| Compound | Space group | Theory | D(E) averaged from about 0.4 eV below to about 0.4 eV above EF [states/eV per atom] |
|---|---|---|---|
| AgCu2SbSe4 | I-42m | DFT (r2SCAN) | 0.233 |